DFT results

| compound | symmetry | case | functional | remark | result |
|---|---|---|---|---|---|
| near-interface O vacancy complexed with 2 H atoms at HfO<sub>2</sub>/GaN(0001) | - | depth 0.8 Å in a-HfO<sub>2</sub> from interface 1 with the Ga face (0001) of GaN | HISS | one site in one model; includes a wider rearrangement of the stack; the passivant doesn't stay bonded at the defect; not checked against measurements | passivation energy gain relative to 2 free H atoms (positive = bound), for charge +1 both with and without the added atoms 3.20 eV |
| tantalum nitride | #187 | substrate-free layer, 1.3 nm thick, parallel to the (0001) plane, 9-atomic-layer slab, Ta termination on both surfaces, ordered N overlayer adsorbed on the upper one at a coverage of 6.7 atoms/nm² | PBEsol + non-self-consistent spin-orbit coupling on rescaled r2SCAN geometries | a slightly lower magnetic state may exist | density of states at the Fermi energy per conductor atom 0.305 states/(eV atom) |